| Formula | Symmetry | Theory | Result |
|---|---|---|---|
| Na5WO4N | Cmc21 | DFT (r2SCAN) | cohesive energy per atom with spin-orbit coupling (SOC) 4.36 eV/atom |
| C26H40P2 | P-1 | hybrid DFT (HSE06) | theoretical direct gap Eg^dir 4.46 eV; theoretical SOC-corrected band gap 4.46 eV |
| AlPtV6 | Pm-3 | DFT (r2SCAN) | volume per atom 13.6 Å^3/atom |
| Ta2PdSe4S2 | C2/m | r²SCAN+rVV10 | theoretical SOC-corrected band gap 0.00 eV |